a-HfO$_{2}$ (6.7 OH/nm²), reaction [C4H9O3P]H* + Hf(OtBu)4 → [C4H9O3P]Hf(OtBu)3* + tBuOH (Hf(OtBu)4 = tetrakis(tert-butoxo)hafnium) at a full inhibitor layer of butylphosphonic acid (bound by BuPO3H2 + OH* → PC4H10O3* + H2O; 3.3 per nm²), less one molecule per cell,, 1.19 nm² periodic slab, gas held at 10 Pa
functional: transition-state theory on r2SCAN+rVV10
remark: not checked against measurements; one patch of a glass that a learned potential made; other bonds change too; with estimated vibrations
log10 k$_{r}$ (reverse reaction, k$_{r}$ in s⁻¹) at 250 °C: 7.8
E$_{a}$ for desorption of the gaseous product (Arrhenius, 250 °C): 0.70 eV
log10 of the prefactor of desorption of the gaseous product in s⁻¹ at 250 °C: 19.1
log10 k$_{des}$ (k$_{des}$ in s⁻¹) for the gaseous product at 250 °C: 12.3

MoO$_{2}$(NH$_{2}$) + Cl channel of gas-phase MoO$_{2}$Cl(NH$_{2}$) dissociation
functional: PBE0-D3(BJ)//ωB97X-D3(BJ)
remark: not checked against measurements
BDE at 0 K: 4.28 eV

Σ37 (610)[001] symmetric tilt grain boundary in rock-salt TiN
functional: DFT-PBEsol
remark: not checked against measurements; the work of separation may be too high; may not be converged
work of separation (W$_{sep}$): 1.43 J m⁻²

gas-phase reaction InMe2Et → InMe2 + Et
functional: CCSD(T)//PBE0-D3(BJ)
remark: not checked against measurements
bond strength as the dissociation enthalpy at T = 298 K: 245.8 kJ/mol

InGaZnO$_{4}$ (IGZO) [#10], complex of a H interstitial defect and a vacancy on the Ga sublattice, Ga and Zn ordered in rows, charge -1, spin 1/2, about C1 symmetry, nucleus: Ga with 5 O at 1.89 to 2.15 Å, 3.86 Å from the atom with the most spin
functional: PBEsol on HSE06 geometries
remark: this charge is never the stable one
C$_{Q}$(⁶⁹Ga): 6.02 MHz
spin-up minus spin-down electron count in the atom's Voronoi cell: 0.001 electrons

the gas-phase ion-pair formation e⁻ + SnH(OMe)3 → SnH(OMe)2⁻ + OCH3⁺ (rearranged) + e⁻
functional: ωB97M-V//ωB97X-D3(BJ)
remark: not checked against measurements
thermochemical reaction threshold ΔE(0 K): 7.81 eV

a-SiO$_{2}$ (4.1 OH/nm²), reaction O-H* + HfCl4 → O-HfCl3* + HCl at a full inhibitor layer of 1,2,4-triazole (bound by triazole + OH* → C2H2N3* + H2O; 3.4 per nm²), 1.45 nm² periodic slab, gas held at 10 Pa
functional: transition-state theory on r2SCAN+rVV10
remark: not checked against measurements; one patch of a glass that a learned potential made; the slab has a lower form; with estimated vibrations
log10(A / s⁻¹) for the reaction from the adsorbed state at 250 °C: 13.1
common logarithm of the forward reaction rate coefficient (per second, from the adsorbed state) at 250 °C: -10.1

amorphous In-Zn mixed oxide with a molar In-to-Zn ratio of 1:1, O atom (neighbours Zn at 1.92 Å (which has 4 O), Zn at 2.02 Å (4 O), In at 2.13 Å (6 O), Zn at 2.45 Å (5 O); 2.28 Å from the defect) at an O vacancy (charge 0; the missing O was bonded to 1 In and 3 Zn; nearest metals In at 1.5 Å, Zn at 1.7 Å, Zn at 2.4 Å, Zn at 2.4 Å and In at 3.4 Å)
functional: LAK with a full core hole on r2SCAN geometries
remark: such values missed their lab check; a learned potential made the glass
defect-induced shift of the same atom's O K-edge onset: 0.05 eV
O K-edge XANES centroid shift (same atom, with defect minus without): -0.23 eV

CuAu-I ordered In$_{0.5}$Ga$_{0.5}$As [#115], C interstitial defect, ordered alloy, lowest-energy configuration along the migration path
functional: DFT-HSE06
remark: a rival form or path lies close; not checked against measurements
trace of the relaxation volume tensor for q = +2, E$_{F}$ at the VBM: 19.5 Å^3
defect relaxation volume in charge state +2 at E$_{F}$ = E$_{CBM}$: 52.8 Å^3

amorphous In-Ga-Zn oxide (In:Ga:Zn = 1:1:2), O atom (neighbours Ga at 1.84 Å (which has 4 O), Zn at 1.92 Å (4 O), Zn at 1.94 Å (4 O); H at 2.15 Å; 2.15 Å from the defect) at interstitial H (charge 0; as H on metal; nearest metals Zn at 1.7 Å, Ga at 2.0 Å, Zn at 2.3 Å, Ga at 2.5 Å and Ga at 3.4 Å)
functional: HSE06 on r2SCAN geometries
remark: a learned potential made the glass; the structure isn't a minimum in HSE06; this form is never the stable one in HSE06
Fermi contact coupling A$_{iso}$ of ¹⁷O: -51.0 MHz
¹⁷O hyperfine tensor eigenvalue closest to zero: -13.0 MHz
intermediate-magnitude principal value of the ¹⁷O hyperfine tensor: -13.0 MHz
¹⁷O hyperfine principal value (largest in magnitude): -129 MHz

Cu_6/TiC(100) (clean surface), lowest in energy among the flat-lying isomers
functional: r2SCAN+rVV10
shortest Cu-Cu distance in the cluster: 2.33 angstrom
distance to the nearest surface C atom: 1.94 angstrom
q$_{B}$(cluster): 0.30 e
net Hirshfeld spin moment of the cluster: 0.0 Bohr magnetons
metal–support adhesion energy of the whole cluster, with the free cluster held in its adsorbed shape (positive if bound): 10.28 eV

amorphous In-Ga-Zn oxide (In:Ga:Zn = 4:2:3), O atom (bonded to 1 In, 1 Ga and 1 Zn; to 1 In, 2 Ga and 1 Zn without the defect; 2.94 Å from the defect) at an O vacancy (charge +2; the missing O was bonded to 1 In, 1 Ga and 2 Zn; nearest metals Zn at 2.1 Å, In at 2.5 Å, Ga at 2.6 Å, Zn at 2.7 Å and Zn at 3.5 Å)
functional: DFT-r2SCAN
remark: not checked against measurements; a learned potential made the glass; includes a lasting rearrangement of the glass; without the cell's charged background, about 0.2 eV higher per unit of positive charge; with the core hole its sign may differ
initial-state contribution to the O 1s binding energy shift from the average over O atoms in the defect-free film: -0.28 eV
initial-state chemical shift of the O 1s XPS binding energy from the same atom's defect-free value: -0.29 eV